First-principles data

one N atom in Ru(10-11) (substitutional site, top surface layer), relaxed N position: off-site by r2SCAN+rVV10 on rescaled rev-vdW-DF2 geometries (remark: the same calculation in rev-vdW-DF2 missed its lab check on pure metals) -> E_subst for N replacing Ru, with μ(N) = E(NH₃, gas) − (3/2)E(H₂, gas) and μ(Ru) = E(solid Ru) per atom 0.99 eV, segregation energy E_seg with respect to the same type of site at a depth of 4.4 Å (negative if this site is favoured) -3.27 eV
single Sn dopant replacing a host atom 1.2 Å under the Rh(110) surface by r2SCAN+rVV10 on rescaled rev-vdW-DF2 geometries (remark: the same calculation in rev-vdW-DF2 missed its lab check on pure metals) -> energy change on replacing one rhodium atom with tin (source: solid α-tin, sink: solid rhodium) -1.37 eV
substitutional W at the Ni site 5.0 Å below the Ni/Si-terminated NiSi(010) surface, axis convention b < a < c by RPBE on rescaled rev-vdW-DF2 geometries (remark: the same calculation in rev-vdW-DF2 missed its lab check on pure metals) -> incorporation energy of W in place of Ni with respect to crystalline W and ferromagnetic crystalline Ni 2.05 eV
Sn in place of one Ir atom in the top plane of the Ir(100) surface by r2SCAN+rVV10 on rescaled rev-vdW-DF2 geometries (remark: the same calculation in rev-vdW-DF2 missed its lab check on pure metals; the real surface reconstructs, unlike this one) -> energy change on replacing one iridium atom with tin (source: solid α-tin, sink: solid iridium) -1.90 eV, segregation energy E_seg with respect to the same type of site at a depth of 3.8 Å (negative if this site is favoured) -2.44 eV
W in place of one Mo atom 4.6 Å below the Si-terminated hexagonal MoSi2(10-11) surface by BEEF-vdW on rescaled rev-vdW-DF2 geometries (remark: the same calculation in rev-vdW-DF2 missed its lab check on pure metals) -> substitutional energy of W at the Mo site (μ_W and μ_Mo from the pure solids) 0.50 eV
Cl in place of one Ti atom in the top plane of the Si/Ti-terminated C54-TiSi2(131) surface, axes a < b < c, Cl relaxes off the site by RPBE on rescaled rev-vdW-DF2 geometries (remark: the same calculation in rev-vdW-DF2 missed its lab check on pure metals; metastable, as the impurity lies lower away from the site) -> energy to replace one titanium atom with chlorine, referred to gaseous HCl less half a molecule of H₂ and to solid titanium 0.92 eV
Nb_Si in CoSi₂(111) (Si termination, depth 4.5 Å) by RPBE on rescaled rev-vdW-DF2 geometries (remark: the same calculation in rev-vdW-DF2 missed its lab check on pure metals; the thin clean slab is slightly more stable with its upper planes slid) -> substitutional energy of Nb at the Si site (μ_Nb and μ_Si from the pure solids) 0.45 eV, segregation energy E_seg with respect to the same type of site at a depth of 6.1 Å (negative if this site is favoured) 0.03 eV
single Al dopant replacing a host atom 2.1 Å under the Cu(111) surface by rev-vdW-DF2 (remark: this method missed its lab check on pure metals) -> substitutional energy of Al at the Cu site (μ_Al and μ_Cu from the pure solids) -0.65 eV, segregation energy E_seg with respect to the same type of site at a depth of 4.1 Å (negative if this site is favoured) 0.05 eV
one B atom in Mo(111) (substitutional site, top surface layer) by BEEF-vdW on rescaled rev-vdW-DF2 geometries (remark: the same calculation in rev-vdW-DF2 missed its lab check on pure metals) -> E_subst for B replacing Mo, with μ(B) = E(BH₃, gas) − (3/2)E(H₂, gas) and μ(Mo) = E(solid Mo) per atom -1.02 eV, segregation energy E_seg with respect to the same type of site at a depth of 5.2 Å (negative if this site is favoured) -2.37 eV